Computed values

compound & symmetry & functional & result \\
\hline
magnesium cobalt boride MgCo₂B₂ & I4/mmm, #139 & r²SCAN & nearest-neighbour B–B distance 1.94 Å; closest Co–B contact distance 2.02 Å; closest Mg–B contact distance 2.62 Å \\
V-Ni-Ir compound VNi₄Ir & Cmcm, #63 & r²SCAN & nearest-neighbour Ni–Ni distance 2.31 Å; closest V–Ir contact distance 2.46 Å \\
Ca-Y compound CaY₅ & Cm, #8 & r²SCAN & nearest-neighbour Y–Y distance 3.57 Å; closest Ca–Y contact distance 3.60 Å \\
KNp(SO₄)₂ & P-1, #2 & r²SCAN & closest S–O contact distance 1.47 Å; closest Np–O contact distance 2.45 Å; closest K–O contact distance 2.67 Å \\
C₁₂H₂₈N₂O₄Pd & P-1, #2 & r2SCAN+rVV10 & closest N–H contact distance 1.03 Å; closest H–C contact distance 1.09 Å; closest C–O contact distance 1.24 Å; closest Pd–O contact distance 2.02 Å \\
lanthanum silver fluoride LaAg₃F₁₂ & R-3c, #167 & r²SCAN & closest Ag–F contact distance 1.92 Å; closest La–F contact distance 2.51 Å \\
CoPd2Pt5 & I4/mmm & r²SCAN & closest Co–Pt contact distance 2.72 Å; nearest-neighbour Pt–Pt distance 2.72 Å; nearest-neighbour Pd–Pd distance 2.75 Å \\
calcium platinum zinc silicide CaPtZnSi₂ & I-4m2, #119 & r²SCAN & nearest-neighbour Si–Si distance 2.36 Å; closest Pt–Si contact distance 2.47 Å; closest Zn–Si contact distance 2.47 Å; closest Ca–Si contact distance 3.13 Å \\
Y6Ag2Al & Immm & r²SCAN & nearest-neighbour Ag–Ag distance 2.70 Å; closest Y–Ag contact distance 2.91 Å; closest Y–Al contact distance 3.13 Å \\
CsRbSe2 & P-62m & r2SCAN+rVV10 & nearest-neighbour Se–Se distance 2.40 Å; closest Rb–Se contact distance 3.47 Å; closest Cs–Se contact distance 3.58 Å \\
Fe-Cu-Zn compound FeCuZn₄ & C2/m, #12 & r²SCAN & closest Cu–Zn contact distance 2.59 Å; closest Fe–Zn contact distance 2.62 Å \\
La-Ni-Cu compound La₂Ni₅Cu₁₂ & R-3m, #166 & r²SCAN & nearest-neighbour Ni–Ni distance 2.40 Å; closest Ni–Cu contact distance 2.42 Å; closest La–Ni contact distance 2.89 Å \\
thallium yttrium neptunium chloride Tl₂YNpCl₈ & P2/m, #10 & r2SCAN+rVV10 & closest Y–Cl contact distance 2.58 Å; closest Np–Cl contact distance 2.69 Å; closest Tl–Cl contact distance 3.12 Å \\
Bi₅O₇F & P-1, #2 & r2SCAN+rVV10 & closest Bi–O contact distance 2.09 Å; closest Bi–F contact distance 2.52 Å \\
Pt-Ag-Sn compound Pt₂AgSn₄ & R-3m, #166 & r²SCAN & closest Pt–Sn contact distance 2.70 Å; closest Pt–Ag contact distance 2.77 Å \\
copper palladium selenide CuPdSe & C2/m, #12 & r²SCAN & closest Cu–Se contact distance 2.38 Å; closest Pd–Se contact distance 2.59 Å \\
cesium titanium bromide Cs₃TiBr₆ & C2/c, #15 & r2SCAN+U+rVV10 & closest Ti–Br contact distance 2.61 Å; closest Cs–Br contact distance 3.57 Å \\
C₆H₈MnN₂O₄S & Cmcm, #63 & r2SCAN+rVV10 & closest N–H contact distance 1.02 Å; closest H–C contact distance 1.08 Å; nearest-neighbour C–C distance 1.39 Å; closest O–S contact distance 1.48 Å; closest Mn–O contact distance 2.10 Å \\
lithium silicide Li₂Si & R-3m, #166 & r²SCAN & nearest-neighbour Si–Si distance 2.27 Å; closest Li–Si contact distance 2.61 Å \\
ZrS2IBr & P-1 & r2SCAN+rVV10 & nearest-neighbour S–S distance 2.06 Å; closest Zr–S contact distance 2.59 Å; closest Zr–Br contact distance 2.71 Å; closest Zr–I contact distance 2.95 Å \\
Li2Pb3CeSe6 & C2/m & r2SCAN+rVV10 & closest Ce–Se contact distance 2.84 Å; closest Li–Se contact distance 2.84 Å; closest Pb–Se contact distance 3.01 Å \\
barium gold arsenide Ba₂AuAs₃ & Fmmm, #69 & r2SCAN+rVV10 & closest Au–As contact distance 2.49 Å; nearest-neighbour As–As distance 2.50 Å; closest Ba–As contact distance 3.29 Å \\
La-Pt-Au compound LaPt₂Au₃ & Imm2, #44 & r²SCAN & nearest-neighbour Au–Au distance 2.72 Å; closest Pt–Au contact distance 2.72 Å; closest La–Pt contact distance 3.15 Å \\
Ti-V-Ni compound Ti₄V₃Ni₅ & Amm2, #38 & r²SCAN & closest V–Ni contact distance 2.31 Å; nearest-neighbour Ni–Ni distance 2.35 Å; closest Ti–Ni contact distance 2.75 Å; closest Ti–V contact distance 2.76 Å \\